DFT results

compound & symmetry & functional & average volume per atom [Å³/atom] \\
\hline
In5P4Sb & I-4 & PBEsol & 27.0 \\
CaZn2PI3 & Pm & optB86b-vdW & 32.1 \\